Computed values

Calculations on MgNb2C (R3m) with r2SCAN yield a density of 5.751 g/cm³, a mean distance to the nearest neighbour of 2.413 Å, a lattice constant a of 3.143 Å, a lattice constant c of 22.49 Å and a mean distance from the Nb site to its 3 nearest neighbours of 2.178 Å.

Calculations on AuAlGeSe<sub>4</sub> (I-4) with HSE06 yield a density of 5.798 g/cm³, a mean distance to the nearest neighbour of 2.419 Å, a lattice constant a of 5.748 Å, a lattice constant c of 10.62 Å and a mean distance from the Ge site to its 4 nearest neighbours of 2.381 Å.

With r2SCAN, we obtain for Zr<sub>5</sub>TaSiC<sub>3</sub> (P3m1) a density of 7.026 g/cm³, a mean distance to the nearest neighbour of 2.360 Å, a lattice constant a of 3.270 Å, a lattice constant c of 17.89 Å and a mean distance from the Zr site to its first shell of neighbours of 2.624 Å.

With r2SCAN, we obtain for Ag<sub>2</sub>CdSnS<sub>2</sub>Se<sub>2</sub> (Ama2) a density of 5.216 g/cm³, a mean distance to the nearest neighbour of 2.512 Å, a lattice constant a of 8.482 Å, a lattice constant b of 8.327 Å and a lattice constant c of 12.06 Å.

With r2SCAN, we obtain for vanadium chromium boride (VCrB<sub>2</sub>) (Pm) a density of 6.019 g/cm³ and a mean distance to the nearest neighbour of 1.981 Å.

With HSE06, we obtain for Mg2GeSn3O6 (Cm) a density of 4.565 g/cm³, a mean distance to the nearest neighbour of 2.063 Å, a lattice constant a of 15.85 Å, a lattice constant b of 5.326 Å, a lattice constant c of 5.254 Å and a β of the conventional cell of 109.9 °.

With r2SCAN, we obtain for Cs<sub>2</sub>GeCl<sub>2</sub>At<sub>2</sub> (I4/mmm) a density of 4.848 g/cm³, a mean distance to the nearest neighbour of 3.092 Å, a lattice constant a of 5.464 Å, a lattice constant c of 19.03 Å and a mean distance from the Ge site to its 4 nearest neighbours of 2.732 Å.

Calculations on the Mn-Co compound MnCo<sub>7</sub> (Fm-3m) (+1% biaxial strain parallel to (110)) with PBEsol yield a density of 9.096 g/cm³, a mean distance to the nearest neighbour of 2.447 Å, a shortest distance from Mn to its first shell of neighbours of 2.447 Å, a longest distance from Mn to its first shell of neighbours of 2.483 Å and a strain normal to the (110) plane of -0.481 %.

Calculations on magnesium bismuth fluoride (MgBiF<sub>6</sub>) (C2/m) with r2SCAN+D3(BJ) yield a density of 5.364 g/cm³, a mean distance to the nearest neighbour of 1.999 Å, a lattice constant a of 5.241 Å, a lattice constant b of 8.133 Å, a lattice constant c of 5.164 Å and a β of the conventional cell of 102.4 °.

Calculations on InAl<sub>3</sub>N<sub>2</sub>P<sub>2</sub> (P3m1) with r2SCAN yield a density of 3.593 g/cm³, a mean distance to the nearest neighbour of 2.128 Å, a lattice constant a of 3.590 Å, a lattice constant c of 11.83 Å and a mean distance from the In site to its 4 nearest neighbours of 2.185 Å.

Calculations on VZr4S6Se4 (P3m1) with rVV10 yield a density of 4.396 g/cm³, a mean distance to the nearest neighbour of 2.597 Å, a lattice constant a of 3.690 Å, a lattice constant c of 29.60 Å and a mean distance from the Zr site to its 6 nearest neighbours of 2.628 Å.

With PBEsol, we obtain for lanthanum niobium antimonide (La<sub>3</sub>NbSb<sub>5</sub>) (P6<sub>3</sub>/mcm) a density of 7.747 g/cm³, a mean distance to the nearest neighbour of 3.035 Å, a lattice constant a of 9.431 Å, a lattice constant c of 6.224 Å and a mean distance from the Nb site to its 8 nearest neighbours of 2.939 Å.

Calculations on the Rh-Ni-Al compound RhNiAl (P3m1) with PBEsol yield a density of 8.068 g/cm³, a mean distance to the nearest neighbour of 2.480 Å, a lattice constant a of 2.700 Å, a lattice constant c of 12.29 Å and a mean distance from the Rh site to its 12 nearest neighbours of 2.660 Å.

Calculations on the Sc-Rh-Sn compound ScRhSn (Pnma) with r2SCAN yield a density of 7.607 g/cm³, a mean distance to the nearest neighbour of 2.682 Å, a lattice constant a of 6.824 Å, a lattice constant b of 4.484 Å, a lattice constant c of 7.606 Å and a mean distance from the Sn site to its 4 nearest neighbours of 2.646 Å.

With r2SCAN, we obtain for the Zr-Au-In compound ZrAuIn (P-43m) a density of 9.454 g/cm³, a mean distance to the nearest neighbour of 2.809 Å and a lattice constant a of 6.567 Å.

Calculations on the Mn-Ga compound Mn<sub>8</sub>Ga (I4/mmm) with r2SCAN (remark: doubtful: a missing or small moment may come from starting with too little spin, or none) yield a density of 8.651 g/cm³, a mean distance to the nearest neighbour of 2.355 Å, a lattice constant a of 7.441 Å, a lattice constant c of 3.530 Å and a mean distance from the Mn site to its 12 nearest neighbours of 2.478 Å.

In experiments on ZnInGaO4 (R-3m), the density is 6.1 g/cm³ (single crystal, epitaxial film, X-ray reflectivity). Calculations on zinc indium gallium oxide (ZnInGaO<sub>4</sub>) (Imma) with HSE06 yield a density of 6.425 g/cm³, a mean distance to the nearest neighbour of 2.025 Å, a lattice constant a of 6.048 Å, a lattice constant b of 6.199 Å, a lattice constant c of 8.655 Å and a mean distance from the Zn site to its 4 nearest neighbours of 2.021 Å.

With r2SCAN, we obtain for K<sub>4</sub>Zn<sub>4</sub>As<sub>2</sub>BiSb (I4mm) a density of 4.612 g/cm³, a mean distance to the nearest neighbour of 2.924 Å, a lattice constant a of 6.365 Å, a lattice constant c of 15.97 Å and a mean distance from the Zn site to its 4 nearest neighbours of 2.717 Å.

With r2SCAN, we obtain for Mg<sub>2</sub>Ge<sub>2</sub>P<sub>3</sub>As (Amm2) (P1 ordered phase, 50% dissimilar pairs) a density of 3.249 g/cm³, a mean distance to the nearest neighbour of 2.371 Å, a lattice constant a of 8.180 Å, a lattice constant b of 7.987 Å and a lattice constant c of 11.32 Å.

With r2SCAN, we obtain for the Ni-Au-Pd-Al compound NiAuPd<sub>3</sub>Al (P-6m2) a density of 11.31 g/cm³, a mean distance to the nearest neighbour of 2.552 Å, a lattice constant a of 4.399 Å, a lattice constant c of 5.272 Å and a mean distance from the Al site to its 11 nearest neighbours of 2.725 Å.

With r2SCAN, we obtain for titanium tungsten carbide (Ti<sub>3</sub>W<sub>3</sub>C<sub>4</sub>) (P3m1) a density of 10.09 g/cm³, a mean distance to the nearest neighbour of 2.099 Å, a lattice constant a of 3.076 Å, a lattice constant c of 14.92 Å and a mean distance from the W site to its first shell of neighbours of 2.175 Å.

Calculations on NbCr2InB4 (Pmmm) with r2SCAN yield a density of 7.207 g/cm³, a mean distance to the nearest neighbour of 2.027 Å, a lattice constant a of 3.015 Å, a lattice constant b of 3.084 Å, a lattice constant c of 8.796 Å and a mean distance from the Nb site to its 12 nearest neighbours of 2.387 Å.

With r2SCAN, we obtain for the Mn-Zn-Al compound Mn<sub>2</sub>Zn<sub>3</sub>Al<sub>3</sub> (Pmmm) a density of 5.770 g/cm³, a mean distance to the nearest neighbour of 2.672 Å, a lattice constant a of 3.829 Å, a lattice constant b of 3.866 Å, a lattice constant c of 7.523 Å and a mean distance from the Mn site to its 12 nearest neighbours of 2.701 Å.

With PBEsol, we obtain for Mn<sub>4</sub>Rh<sub>4</sub>CuIr<sub>3</sub>Si<sub>4</sub> (P-43m) a density of 11.12 g/cm³, a mean distance to the nearest neighbour of 2.531 Å, a lattice constant a of 5.912 Å and a mean distance from the Cu site to its 8 nearest neighbours of 2.529 Å.

With PBEsol, we obtain for Co3Fe (Pmmn) a density of 9.120 g/cm³, a mean distance to the nearest neighbour of 2.443 Å, a lattice constant a of 4.033 Å, a lattice constant b of 4.905 Å, a lattice constant c of 4.283 Å and a mean distance from the Fe site to its 12 nearest neighbours of 2.468 Å.

Calculations on scandium aluminum nitride (Sc<sub>3</sub>AlN<sub>4</sub>) (R-3m) with r2SCAN yield a density of 4.242 g/cm³ and a mean distance to the nearest neighbour of 2.188 Å.

With r2SCAN, we obtain for indium gold oxide (InAu<sub>3</sub>O<sub>6</sub>) (P-1) a density of 9.696 g/cm³, a lattice constant a of 4.257 Å, a lattice constant b of 5.876 Å, a lattice constant c of 5.877 Å and a mean distance from the In site to its 6 nearest neighbours of 2.191 Å.

Calculations on Zr4Cu4Si3Ge (Pm) with r2SCAN yield a density of 6.884 g/cm³, a mean distance to the nearest neighbour of 2.509 Å, a lattice constant a of 6.525 Å, a lattice constant b of 3.937 Å, a lattice constant c of 7.287 Å and a β of the conventional cell of 90.06 °.

With r2SCAN, we obtain for the Hf-Ti-Fe-Cu compound HfTi<sub>5</sub>Fe<sub>4</sub>Cu<sub>2</sub> (I4/mmm) a density of 7.782 g/cm³, a mean distance to the nearest neighbour of 2.575 Å, a lattice constant a of 4.217 Å, a lattice constant c of 18.44 Å and a mean distance from the Hf site to its 14 nearest neighbours of 2.782 Å.

With r2SCAN, we obtain for La<sub>2</sub>Sn<sub>2</sub>O<sub>5</sub>Se<sub>2</sub> (I4/mmm) a density of 6.127 g/cm³, a mean distance to the nearest neighbour of 2.306 Å, a lattice constant a of 4.061 Å, a lattice constant c of 24.76 Å and a mean distance from the Sn site to its 5 nearest neighbours of 2.065 Å.

Calculations on barium zinc oxide (BaZnO<sub>2</sub>) (P4/nmm) with r2SCAN yield a density of 6.436 g/cm³, a mean distance to the nearest neighbour of 2.171 Å, a lattice constant a of 3.955 Å, a lattice constant c of 7.743 Å and a mean distance from the Zn site to its 5 nearest neighbours of 2.073 Å.

In the lab, N (Pa-3) shows a density of 1.03 g/cm³ (cubic, 20 K). With HSE06+D3, we obtain for α-N (Pa-3) a density of 1.091 g/cm³, a mean distance to the nearest neighbour of 1.102 Å, a shortest distance from N to its first shell of neighbours of 1.102 Å and a longest distance from N to its first shell of neighbours of 1.102 Å.